{"formula": "α-quartz SiO₂(0001) with a geminal silanol density of 9.7 nm⁻²", "case": "band of the bend of OH bonded to Si (the higher in wavenumber of 2 such; 3 modes per cell) at the reacting site after the step O-H* + HfCl4 → O-HfCl3* + HCl, 1.4 nm² cell", "xc": "r2SCAN+rVV10", "remark": "the product may have lower forms", "share of the named motion in the band [%]": 69}
{"formula": "bare iridium (111) substrate", "case": "band of the skeletal bend at C bonded to three C and Pt (mixed with the skeletal bend at CH bonded to two C, Ir and Pt; Ir-C stretch of CH2 bonded to C and Ir; the 2nd highest in wavenumber of 3 such; one mode per cell) at the reacting site after the step Pt(MeCp)Me3 → C9H15Pt* + H* (Pt(MeCp)Me3 dissociates at a C-H bond of the ring's methyl), 1.0 nm² cell", "xc": "r2SCAN+rVV10", "remark": "the product may have lower forms", "share of the named motion in the band [%]": 46}
{"formula": "Mo(110) with O occupying threefold hollows at half-monolayer coverage, (2×1)", "case": "band of the in-plane vibration of H bonded to three Mo (mixed with the up-and-down vibration of H bonded to three Mo; the higher in wavenumber of 2 such; 2 modes per cell) at the reacting site after the step H2 → H* + H* (H2 dissociates at a bond to H), 1.1 nm² cell", "xc": "r2SCAN+rVV10", "remark": "the product may have lower forms", "share of the named motion in the band [%]": 68}
{"formula": "amorphous Si3N4 with 4.3 NH2 and 4.3 NH per nm²", "case": "band of the Hf-N stretch of N bonded to two C and Hf (mixed with the torsion of CH3 bonded to N; one mode per cell) at the reacting site after the step N-H* + Hf(NMe2)4 → N-Hf(NMe2)3* + HNMe2, 1.2 nm² cell", "xc": "r2SCAN+rVV10", "remark": "one small patch, and a learned potential made the glass; the product may have lower forms; less sure, as it couples to atoms that were held", "share of the named motion in the band [%]": 41}
{"formula": "bare Ru(0001)", "case": "band of the skeletal bend at C bonded to Ni, O and Ru (mixed with the skeletal bend at Ni bonded to three C and three Ru; skeletal bend at Ru bonded to C, Ni and 9 Ru; the higher in wavenumber of 2 such; 2 modes per cell) at the reacting site after the step Ni(CO)4 → Ni(CO)3* + CO*, 1.0 nm² cell", "xc": "r2SCAN+rVV10", "remark": "the product may have lower forms", "share of the named motion in the band [%]": 49}
{"formula": "a-InGaZnO₄ surface at a coverage of 6.9 OH/nm²", "case": "band of the scissor of SiH2 bonded to N and O (mixed with the C-C stretch of CH3 bonded to C; one mode per cell) at the reacting site before the step O-H* + O-SiH2(NEt2)* → (O)2SiH2* + HNEt2 (earlier: SiH2(NEt2)2 binds at O-H and loses NEt2 as HNEt2), 1.2 nm² cell", "xc": "r2SCAN+rVV10", "remark": "one small patch, and a learned potential made the glass", "share of the named motion in the band [%]": 17}
{"formula": "HfO₂(1̄11) (monoclinic, hydroxylated, terminal OH 2.3/nm², bridging OH 2.3/nm²)", "case": "band of the bend of OH bonded to Hf (one mode per cell) at the reacting site before the step O-H* + SiCl4 → O-SiCl3* + HCl, 1.3 nm² cell", "xc": "r2SCAN+rVV10", "share of the named motion in the band [%]": 79}
{"formula": "Si(100)-(2×1):H with one H bonded to each Si of every dimer", "case": "band of the bend of CH bonded to two C (mixed with the C-C stretch of CH bonded to two C; the 2nd highest in wavenumber of 9 such; one mode per cell) at the reacting site after the step Si-H* + SiPh(OMe)3 → Si-SiPh(OMe)2* + MeOH, 1.2 nm² cell", "xc": "r2SCAN+rVV10", "remark": "the product may have lower forms", "share of the named motion in the band [%]": 62}
{"formula": "bare aluminum (111) substrate", "case": "band of the Al-Mo stretch of Mo bonded to four Al, two Cl and O (mixed with the motion of the slab's own bonds; one mode per cell) at the reacting site after the step MoO2Cl2 → MoOCl2* + O*, 1.1 nm² cell", "xc": "r2SCAN+rVV10", "remark": "the product may have lower forms; less sure, as it couples to atoms that were held", "share of the named motion in the band [%]": 46}